DFT results

At the r²SCAN level, Li$_{4}$(BH$_{4}$)Cl$_{3}$ (space group P6$_{3}$cm, no. 185) (remark: without LO-TO splitting) shows a highest zone-center phonon frequency of 2492 cm⁻¹. According to GGA-PBEsol, La$_{3}$GaCl$_{3}$ (space group Pm$\bar{3}$m, no. 221) has a rise of the phonon-limited resistivity with temperature at 300 K of 0.35 % per K. Measurements on SrCO3 (aragonite type, Pnma) find a refractive index of 1.62 (average over the principal directions). Measurements on SrCO3 (strontianite, Pnma) find a size of the birefringence of 0.15 (single crystal, at 589 nm). At the r²SCAN, of the electrons alone, at long wavelengths level, SrCO$_{3}$ (space group R3m, no. 160) shows a refractive index of 1.648 and a birefringence of 0.185. According to vdW-DF3-opt2, YSe2S (space group Cmcm) has a formation energy of -1.4 eV per atom. According to G0W0@r²SCAN, Nowotny–Juza LiMgAs (start: r²SCAN) has a least direct gap by G0W0 from r2SCAN of 3.09 eV and an excess of the least direct gap over the band gap by G0W0 from r2SCAN of 0.55 eV. According to GGA-PBEsol, KBa$_{2}$Cu$_{3}$P$_{3}$ (space group P$\bar{6}$m2, no. 187) has a net magnetic moment of 0.0 μB per atom. According to a symmetry test for piezoelectricity, niningerite (MgS) has a size of the longitudinal piezoelectric coefficient d along c of 0.0 pC/N, a largest coupling of a longitudinal thickness vibration of 0.0 %, a largest longitudinal piezoelectric strain coefficient of 0.0 pC/N, a largest longitudinal piezoelectric stress coefficient of 0.00 C/m², a largest transverse coefficient e31,f of a clamped film of 0.00 C/m² and a largest longitudinal piezoelectric voltage coefficient of 0 mV m/N. At the r²SCAN level, SrCd$_{4}$ (space group I4/mmm, no. 139) shows a density of 6.67 g/cm³, an energy above competing phases of 15 meV/atom, a cohesive energy of 1.49 eV/atom and a states at Fermi level of 0.55 per eV per atom. At the BSE on r²SCAN level, (HF)(ClF) (space group Cmc21) shows a depth of the Cl K edge's first peak under the conduction band by the Bethe-Salpeter equation of 7.5 eV. At the GGA-PBEsol level, CaZrB4 (space group P6/mmm) shows a formation energy of -0.6 eV per atom. At the PBEsol with the coupling to phonons level, Ni$_{6}$GaTe$_{2}$ (space group I4mm, no. 107) shows a Sommerfeld coefficient γ of 13.11 mJ/(mol K²). At the r²SCAN level, InPb (space group R-3m) shows a net magnetic moment of 0.0 μB per atom. According to r²SCAN, Rb$_{2}$AgPdCl$_{5}$ (space group P4/mmm, no. 123) has a volume of 29 Å³ per atom. According to r²SCAN, PmTaO$_{4}$ (space group P2$_{1}$/c, no. 14) has an electronic permittivity of 4.65, a lowest optical vibration at Γ of 52 cm⁻¹, a highest vibration at Γ, with the longitudinal shift of 863 cm⁻¹ and a mean frequency of the polar vibrations of 139 cm⁻¹. At the r²SCAN, of the electrons alone, at long wavelengths level, Li$_{2}$TiWO$_{6}$ (space group Pnn2, no. 34) shows a refractive index of 2.244 and a birefringence of 0.247. At the r²SCAN+rVV10 level, MgIn$_{2}$Te$_{3}$ (space group I4/mmm, no. 139) (wavelength: 700, thickness: 10) shows a least plasma energy over polarisations of 2.68 eV, a width of the clear window above the lowest plasmon of 0.08 eV, a reflectance at 700 nm of 26 %, a plasmonic quality −ε1/ε2 at 700 nm of 0.00, a lightness L* of 71 and a redness a* of -4.